Calculated properties

HfNb2Si8Ti (Amm2)
functional: r2SCAN
calculated energy gap: 0.0 eV

SnTi2 (P6_3/mmc)
functional: LDA
electronic density of states near the Fermi level (within about 0.4 eV): 0.927 states/eV per atom

C2Ge2NbSiSn2 (P3m1), superlattice with a 1 + 1 repeat
functional: PET-MAD-S 1.6 (machine-learned potential)
volume: 19 Å³ per atom

wurtzite AlAs (P63mc)
functional: r2SCAN
remark: doubtful
electron band mass: 0.32 mₑ
observed: AlAs (zincblende, F-43m): electron mass 0.35 m_e (X minimum)

Co2FeMnNi2Pd2 (Pmmm), superlattice with a 2 + 2 repeat
functional: PBE
electronic density of states near the Fermi level (within about 0.4 eV): 0.954 states/eV per atom
spin polarization near the Fermi level: -24.95 %
highest spin magnetic moment among all atomic sites: 3.132 μB

CoPt2Ni2 (R3m)
functional: EAM (force field)
volume: 12 Å³ per atom

InGaSeTe, sheet, two layers, turned 180°, Se over a hollow
functional: PBE+D4
remark: doubtful
electron affinity: 3.8 eV

AlGa2InSb4 (P3m1), superlattice with a 1 + 1 repeat
functional: PBE
ρ_calc: 5.035 g/cc
mean distance to the closest neighbouring atom: 2.719 Å
lattice parameter along the a axis: 4.461 Å
length of lattice vector c: 14.70 Å
In–neighbour distance averaged over the 4 closest atoms: 2.816 Å
Al–neighbour distance averaged over the 4 closest atoms: 2.718 Å

FeNbRuSc (P4mm)
functional: SevenNet-l3i5 (machine-learned potential)
enthalpy of formation: -0.3 eV/atom

Al3As4Ga3Sb2 (Pm), superlattice with a 1 + 1 repeat
functional: PBE
calculated energy gap: 0.0 eV

Al3AsSb2 (P3m1)
functional: PBE+D3
electron band mass: 0.10 mₑ

TaMo (Pm-3m), 1 + 1 superlattice
functional: LDA
electronic density of states near the Fermi level (within about 0.4 eV): 0.634 states/eV per atom
ħω_p (directional average): 8.236 eV
orientationally averaged ρλ figure of merit: 6.619 10⁻¹⁶ Ω m²